Simulation summary

We ran r²SCAN+rVV10 on the etch step (*O)3Si(CH3) + H2O(g) → (*O)2Si(CH3)(OH) + *OH (H2O breaking the Si-O back bond) on SiO2(101) surface in the α-cristobalite phase with a silanol number of 4.9 OH/nm² (single silanols) (supercell cross-section 1.63 nm²) and found that its length of the new Si-O bond in the product is 1.67 Å and its length of the new O-H bond in the product is 0.97 Å.